crystal, space group, system, functional, calculated E_g [eV]
WMo2Ge4Si2, Fmm2, "(110) facet, 8.0 Å thick film", HSE06 hybrid DFT, 0.00
In2AlP3, Cmc21, "(010) surface, 10.5 Å film", r2SCAN meta-GGA, 1.54
AuBi2As, -, "film, in (11-20) orientation,, thickness: approx. 10 Å, indexing: ordered cell", DFT (PBEsol), 0.00
CsAcS2, R-3m, "(11-20) facet, 11.1 Å thick film", HSEsol, 3.03